First-principles data

formula & space group & functional & electrons per atom (filled shells, Ni 3d) & band centre from the valence band top (filled shells, Ni 3d) [eV] & electrons per atom (filled shells, Ga 4s) & band centre from the valence band top (filled shells, Ga 4s) [eV] & electrons per atom (filled shells, Ga 4p) & band centre from the valence band top (filled shells, Ga 4p) [eV] \\
\hline
Na3NiGa2O6 & C2/m & r²SCAN+U & 8.1 & -3.30 & 0.5 & -5.78 & 0.7 & -3.90 \\